First-principles data

formula  case  theory  remark  energy difference between heaped or upright and flat-lying structures (former minus latter) [eV]
Ti_5 cluster adsorbed on Rh(111)  unreacted with the surface  RPBE  the same calculation in r2SCAN+rVV10 missed its lab check; a larger cell may hold a lower, longer shape  2.39
2-atom iridium nucleus on the clean monoclinic WO3(001) surface  unreacted with the surface  r2SCAN+rVV10  this method missed its lab check; an atom lies within the surface  0.50
Co_5 on θ-TaN(0001) terminated by 1 ML NH at the next N sites  unreacted with the surface  r2SCAN+rVV10  this method missed its lab check; rests on an intact structure that is metastable against reacting with the surface; the program warned about an electronic state; the slab's magnetism may be an artefact; an idealized termination  -1.05
Mn_2 cluster on the clean GaAs(110) surface  unreacted with the surface  DFT-PBEsol  the same calculation in r2SCAN+rVV10 missed its lab check; an atom lies within the surface; the heaped form may be barely stable, or a saddle  -0.45
a 5-atom Fe cluster on monolayer MoTe2  unreacted with the surface  DFT-PBEsol  the same calculation in r2SCAN+rVV10 missed its lab check; the flat form isn't level  -0.47
Al_6 cluster on the clean RuO2(110) surface  unreacted with the surface  RPBE  the same calculation in r2SCAN+rVV10 missed its lab check; a larger cell may hold a lower, longer shape; rests on an intact structure that is metastable against reacting with the surface; the slab's magnetism may be an artefact  0.65
a 5-atom Bi cluster on bare Si(100), with buckled dimers (p(2×2))  unreacted with the surface  rev-vdW-DF2  the same calculation in r2SCAN+rVV10 missed its lab check  0.86
6-atom Ag cluster on the β-Si3N4(10-10) surface terminated by 4.5 NH2 and 4.5 NH per nm²  unreacted with the surface  DFT-PBEsol  the same calculation in r2SCAN+rVV10 missed its lab check; may include a change of the surface itself  -0.16
In_5 cluster adsorbed on Ir(111)  unreacted with the surface  RPBE  the same calculation in r2SCAN+rVV10 missed its lab check  0.70
a 3-atom W cluster on TiN(111), with a full layer of NH in the places of the next N  unreacted with the surface  r2SCAN+rVV10  this method missed its lab check; rests on an intact structure that is metastable against reacting with the surface; an idealized termination  -0.21